Computed values

formula, system, theory, remark, result
"thermal ALD of RuAl on Al-terminated RuAl(100) from Ru(dmbd)(CO)3, then Al(CH3)3, then H2", "doses: 10 Pa for 2 s then 100 Pa for 10 s then 100 Pa for 10 s, with 5 s purges, dmbd: 2,3-dimethylbutadiene", a mean-field microkinetic model on r2SCAN+rVV10//rev-vdW-DF2 (worse than guessing on published processes), "this model missed its lab check; growth from the precursor alone may be false; the model has no sink for the precursor's carbon, so any that stays limits growth; no growth of RuAl, with solid Al2O3 favoured; that may be false, as this functional puts deposition too far uphill; the co-reactant alone keeps depositing its own metal; not yet steady", net Al GPC at 300 °C 0.75 atoms/nm²; net Ru GPC at 300 °C 0.00 atoms/nm²
"thermal ALD of Al3Ti on Al-terminated Al3Ti(110) from Ti(N(CH3)2)2Cl2, then AlCl3, then H2", "doses: 10 Pa for 2 s then 100 Pa for 10 s then 100 Pa for 10 s, with 5 s purges", a mean-field microkinetic model on optB88-vdW//rev-vdW-DF2 (worse than guessing on published processes), "this model missed its lab check; growth from the precursor alone may be false; the model has no sink for the precursor's carbon, so any that stays limits growth; saturation is unsure, as dense layers rebuild the surface; no growth of Al3Ti, with solid TiC favoured; that may be false, as this functional puts deposition too far uphill", net Al GPC at 200 °C -0.019 atoms/nm²; net Ti GPC at 200 °C -0.0062 atoms/nm²